1. Sm2RhCu (P21/m), (100) surface: r2SCAN surface energy 0.89 J/m2
2. TaVB3 (Cmcm), (111) face: r2SCAN surface energy 2.79 J/m2
3. CsBrF4 (Immm), (112) face: r2SCAN+rVV10 surface energy 0.23 J/m2
4. Zn3Ni4Sb2O12 (C2/c), (20-1) face: r2SCAN+U surface energy 1.41 J/m2